Calculated properties

- Ti3Si4Se (#119): r²SCAN formation energy -0.75 eV/atom
- Rb2W2O7 (#15): r²SCAN formation energy -2.32 eV/atom
- La6IrO12 (#148): r²SCAN formation energy -3.13 eV/atom
- LiBeGaAs2 (#115): r²SCAN formation energy -0.49 eV/atom
- Mg4IrGeB2 (I4/mcm): r²SCAN formation energy -0.22 eV/atom
- CaTi7N8 (#225): r²SCAN formation energy -1.81 eV/atom
- Cu2HfI6 (#147): r2SCAN+rVV10 formation energy -0.60 eV/atom
- Rb7Sc15S18 (#148): r2SCAN+rVV10 formation energy -1.85 eV/atom
- K2H2C(OH)2 (P-1): r2SCAN+rVV10 formation energy -0.99 eV/atom
- Nb3Al2C2 (#194): r²SCAN formation energy -0.50 eV/atom
- NaMgTaIr (#129): r²SCAN formation energy -0.34 eV/atom
- TbVSi (#129): r²SCAN formation energy -0.62 eV/atom
- Si15AsSe16S16 (#1): vdW-DF3-opt2 formation energy -0.47 eV/atom
- CsNaLi6Si8O20 (#2): r2SCAN+rVV10 formation energy -2.81 eV/atom
- CsRbC2O4 (#14): r2SCAN+rVV10 formation energy -1.70 eV/atom
- Be2SeS (#122): HSE06 formation energy -1.06 eV/atom
- Y6Hf12Ga4N9 (#12): PBEsol formation energy -1.32 eV/atom
- Cr2B (#70), no spin: r²SCAN formation energy -0.22 eV/atom
- Sn3Ta5O15 (Cm): r²SCAN formation energy -2.58 eV/atom
- Ni2W3O8 (P63mc): r2SCAN+U formation energy -1.70 eV/atom
- SrTiO3 (C2/m): r2SCANh formation energy -3.35 eV/atom [expt.: SrTiO3 (Pm-3m): formation enthalpy -3.4666 eV/atom (298 K)]
- CaZnIn(OH)S3 (#164): HSEsol formation energy -1.24 eV/atom
- BaRu2Ga9 (P6/mmm): r²SCAN formation energy -0.39 eV/atom
- NdAsO4 (#14): r²SCAN formation energy -2.56 eV/atom
- Sc4Al2O9 (P21/c): PBEsol formation energy -3.36 eV/atom
- CsRbAgSeCl (#36): optB86b-vdW formation energy -1.26 eV/atom
- half-Heusler TaPtGa: r²SCAN formation energy -0.69 eV/atom
- Pt6GeSi (I-42m): r²SCAN formation energy -0.40 eV/atom
- HfTi2C2Sb2 (#166): r²SCAN formation energy -0.78 eV/atom
- BaHg (#221): r²SCAN formation energy -0.59 eV/atom
- CoFe7Mo12O48 (#1): r2SCAN+U formation energy -1.83 eV/atom
- VSb2 (#140): r²SCAN formation energy -0.09 eV/atom